Computed values

compound; space group; case; functional; remark; result; lab value
InKSi; P-6m2; -; PET-MAD-S 1.6 (machine-learned potential); -; V/N 30.9 Å^3/atom; -
GaS; Pnnm; -; DFT-PBEsol; -; "lowest q = 0 optical phonon frequency ν_opt (minus sign if imaginary) 62.39 cm-1; one-third of the trace of the high-frequency dielectric tensor 7.391; zero-frequency electronic refractive index (directional average) 2.719"; "GaS (P63/mmc): refractive index 2.715 (at 633 nm); GaS (hexagonal, P63/mmc): electronic permittivity 6.7 (in the basal plane)"
PbHgS2; P-4m2; -; N12; without LO-TO splitting; maximum zone-center phonon frequency (no LO-TO splitting) 245 cm-1; -
SrO2; Cmcm; +1.5% uniaxial strain along [001]; DFT (r2SCAN); -; "E_strained − E_unstrained 1.797 meV per atom; stress along the uniaxial loading direction (positive for tension) 2.164 GPa"; -
In4GaAsBi4; Imm2; -; DFT-PBEsol; "doubtful; metallic, and in good metals electrons carry most of the heat; the lattice part leaves out scattering by electrons, so may be too high"; "direction-averaged lattice contribution to the thermal conductivity at 300 K 1.891 W m-1 K-1; directionally averaged lattice thermal conductivity at 300 K without isotope scattering 1.892 W m-1 K-1"; -
vanadium trifluoride; Pm-3m; -; DFT (r2SCAN); doubtful: the run may have ended in a false, metastable or unconverged electronic or spin state; density of electronic states g(E) within roughly 0.4 eV on either side of the Fermi level 0.610 states/eV per atom; -
SnAu2BaTe4; I222; -; GAM; doubtful: it relaxed to a cell whose proportions differ from the given one's by over 8%; average electron effective mass 0.40 m_e; -
Cu3AsSe4; I-42m; +0.8% uniaxial strain along [001]; PET-OMAD-S (machine-learned potential); -; V/N 20.9 Å^3/atom; -
B1 magnesium selenide; -; uniaxial [111] strain of -1.5%; hybrid DFT (HSE06); -; theoretical band-gap energy 2.54 eV; unstrained MgSe (zincblende, F-43m): band gap 4.0 eV
magnesium metasilicate; P2_1/m; -; SevenNet-0+D3(BJ) (machine-learned potential); -; "G_Hill 44.38 GPa; polycrystalline Young's modulus (Hill) 109.2 GPa; Hill-averaged Poisson ratio 0.230"; "MgSiO3 (enstatite, Pbca): Poisson's ratio 0.22; MgSiO3 (perovskite): shear modulus 177 GPa (single crystal, aggregate average, Brillouin spectroscopy); MgSiO3 (phase not stated): Young's modulus 90 GPa (ceramic)"
TlIrNbLi; F-43m; -; DFT-PBEsol; -; "lowest q = 0 optical phonon frequency ν_opt (minus sign if imaginary) 148.2 cm-1; signed birefringence (nε − nω) 0.000"; -
BiNiY; P6_3/mmc; -; DFT (r2SCAN); -; lowest q = 0 optical phonon frequency ν_opt (minus sign if imaginary) -91.03 cm-1; -
CdPbCaO2I2; Cm; -; DFT-PBEsol; -; "aggregate shear-wave velocity VS 1.558 km s⁻¹; Debye temperature from elastic constants 179.7 K"; -
SnGaSe3; P-31m; -; rVV10; -; lowest q = 0 optical phonon frequency ν_opt (minus sign if imaginary) 28.33 cm-1; -
Cd5S2SeTe2; R3m; -; DFT-PBEsol; -; V/N 29.0 Å^3/atom; -
CrTi7; Cmmm; -; SevenNet-0 (machine-learned potential); -; incompressibility 107 GPa; -